First-principles data

α-cristobalite SiO2(101) with 4.9 single silanols per nm², C atom (in C4H13N2OZr; bonded to 3 H and N; C-N 1.47 Å; one of 3 alike) of the adsorbed product of the step O-Zr(NMe2)3* + H2O → O-Zr(NMe2)2(OH)* + HNMe2 (earlier: Zr(NMe2)4 binds at O-H and loses NMe2 as HNMe2), coverage 0.61 per nm²
functional: HSE06 ΔSCF on r2SCAN+rVV10 geometries
remark: its lab check passed, but had no case like this; the product may have lower forms
binding energy Eb of the carbon 1s level with respect to the vacuum level of the surface without adsorbates (calibrated to one measured line): 291.06 eV

pristine α-Al2O3(0001), C atom (in CH3; bonded to 3 H, and to Al of the surface) of reacted SiMe3(OH) (split into C2H7OSi (on Al and O) and CH3 (on Al)), 0.73 nm⁻² coverage
functional: HSE06 ΔSCF on r2SCAN+rVV10 geometries
remark: its lab check passed, but had no case like this; other products may be lower
binding energy Eb of the carbon 1s level with respect to the vacuum level of the surface without adsorbates (calibrated to one measured line): 288.16 eV

Ru(0001)-(2×2) with 0.25 ML of O in hcp sites, C atom (bonded to H, C and S, and to O of the surface) of intact adsorbed thiophene, 0.99 nm⁻² coverage
functional: r2SCAN ΔSCF on r2SCAN+rVV10 geometries
remark: its lab check passed, but had no case like this; partly dissociated, with a bond stretched by over 18%; a bond of the surface opens
C 1s core-level binding energy relative to EF (calibrated against one experimental peak): 285.70 eV

clean Ir(111), C atom (bonded to 2 C and N, and to Ir of the surface) of intact adsorbed aniline, 0.98 nm⁻² coverage
functional: PBEsol ΔSCF on r2SCAN+rVV10 geometries
remark: its lab check passed, but had no case like this
C 1s core-level binding energy relative to EF (calibrated against one experimental peak): 285.87 eV

bare β-Si3N4(0001), C atom (in C3H9Si; bonded to 3 H and Si, and to Si of the surface) of the adsorbed product of the step SiMe3(NMe2) → SiMe3* + NMe2*, coverage 0.67 per nm²
functional: HSE06 ΔSCF on r2SCAN+rVV10 geometries
remark: its lab check passed, but had no case like this; the surface is metastable, as it has a lower form; the product may have lower forms
binding energy Eb of the carbon 1s level with respect to the vacuum level of the surface without adsorbates (calibrated to one measured line): 290.44 eV

pristine monoclinic HfO2(-111), C atom (in C6H16NSi; bonded to H, N and 2 C; one of 2 alike) of reacted SiH3(NiPr2) (split into C6H16NSi (on O) and H (on Hf)), 0.76 nm⁻² coverage
functional: r2SCAN ΔSCF on r2SCAN+rVV10 geometries
remark: its lab check passed, but had no case like this; other products may be lower
binding energy Eb of the carbon 1s level with respect to the vacuum level of the surface without adsorbates (calibrated to one measured line): 291.13 eV

bare NiSi(010), in the setting Pnma, whose b is the shortest axis, C atom (bonded to O and Co, and to Si of the surface) of intact adsorbed CoCp(CO)2, coverage 0.89 per nm²
functional: PBEsol ΔSCF on r2SCAN+rVV10 geometries
remark: its lab check passed, but had no case like this; the thin slab distorts; the surface is metastable, as it has a lower form; partly dissociated, with a bond stretched by over 18%; a bond of the surface opens
C 1s core-level binding energy relative to EF (calibrated against one experimental peak): 285.60 eV

clean W(110), C atom (in C10H9ClHf; bonded to 2 C and Hf, and to 2 W of the surface) of reacted HfCp2Cl2 (split into C10H9ClHf (on W), H (on W) and Cl (on W)), 0.88 nm⁻² coverage
functional: RPBE ΔSCF on r2SCAN+rVV10 geometries
remark: its lab check passed, but had no case like this; other products may be lower
C 1s core-level binding energy relative to EF (calibrated against one experimental peak): 284.27 eV

bare Rh(111), C atom (bonded to 3 H and C) of intact adsorbed acetic acid, coverage 1.01 per nm²
functional: r2SCAN ΔSCF on r2SCAN+rVV10 geometries
remark: the hole is probably overscreened in this small cell; a charge-transfer final state, so the main line may lie higher
C 1s core-level binding energy relative to EF (calibrated against one experimental peak): 285.93 eV

Si0.5Ge0.5(100), with OH on each dimer's Si and H on its Ge, on alternate sides of the row, C atom (in C5H8O2; bonded to H and 2 C) of reacted acetylacetone (enol) (inserted into a surface Ge-Si bond), coverage 0.82 per nm²
functional: PBEsol ΔSCF on r2SCAN+rVV10 geometries
remark: one random arrangement of the alloy; other products may be lower
binding energy Eb of the carbon 1s level with respect to the vacuum level of the surface without adsorbates (calibrated to one measured line): 288.62 eV

gaseous diethoxy(methyl)silane (SiHMe(OEt)2), C atom (bonded to 3 H and C; one of 2 alike), gas phase, single molecule
functional: r2SCAN ΔSCF on r2SCAN+rVV10 geometries
C 1s binding energy (referenced to the vacuum level, calibrated to one measured line): 290.62 eV
C 1s CLS relative to C coordinated to 4 H in an isolated CH4 molecule: -0.22 eV
C 1s BE shift, initial-state part (reference: C bonded to 4 H in gas-phase CH4): 0.29 eV
C 1s BE shift due to final-state effects, referenced to C with 4 bonded H neighbors in CH4 vapor: -0.51 eV

bare monoclinic ZrO2(-111), C atom (bonded to H and 2 C) of intact adsorbed hexafluoroacetylacetone (enol), coverage 0.75 per nm²
functional: r2SCAN ΔSCF on r2SCAN+rVV10 geometries
remark: its lab check passed, but had no case like this; at best metastable, as a reacted form is lower
binding energy Eb of the carbon 1s level with respect to the vacuum level of the surface without adsorbates (calibrated to one measured line): 289.46 eV